DFT results

compound; symmetry; case; theory; remark; result
CrIr5; -; thin (10-10)-oriented layer, about 12 Å thick ({11-20} on the underlying hexagonal axes), with Co for the outermost Ir; r²SCAN; doubtful: the cells may be in different spin or electronic states, so their differences needn't come from the stated change; net moment 0.8 μB/atom
Ga3Al4P6As; Cm; In substituting for Ga (site 1 of 3), 1 in 9; r²SCAN; -; "lattice constant a 17.00 Å; lattice constant b 3.902 Å; lattice constant c 9.554 Å; mean distance from the doped site to its 4 nearest neighbours 2.522 Å; change in volume per atom 1.141 %"